amorphous InGaZnO4, O atom (bonded to 1 In, 2 Ga and 1 Zn at 1.85 to 2.40 Å), defect-free, quenched sample 1; LAK on r²SCAN geometries (remark: such values missed their lab check; a learned potential made the glass); ¹⁷O quadrupolar coupling constant C_Q 3.83 MHz